Calculated properties

Formula	Case	Method	Remark	Result
amorphous gallium-zinc oxide (1:5 Ga:Zn)	Zn atom (bonded to 4 O; 2.40 Å from the defect) at interstitial H (charge +1; as a hydroxyl; nearest metals Zn at 2.4 Å, Zn at 2.5 Å, Zn at 2.5 Å, Zn at 2.6 Å and Zn at 2.8 Å)	r2SCAN	not checked against measurements; a learned potential made the glass; includes a lasting rearrangement of the glass; without the cell's charged background, about 0.2 eV higher per unit of positive charge; with the core hole its sign may differ	initial-state Zn 1s binding-energy shift (relative to its element's mean in the defect-free film) -0.17 eV; initial-state Zn 1s binding-energy shift (relative to the same atom without the defect) 0.04 eV
amorphous Al2O3 with 7.2 OH per nm²	C atom (in a molecule with no bond to the surface; bonded to 2 C and F; one of 2 alike) of intact adsorbed hexafluorobutadiene, coverage 0.90 per nm²	HSE06 ΔSCF on r²SCAN+rVV10 geometries	its lab check passed, but had no case like this; one small patch, and a learned potential made the glass; the surface is metastable, as it has a lower form	core-level C 1s binding energy (from the vacuum level of the adsorbate-free surface, calibrated to one measured line) 292.91 eV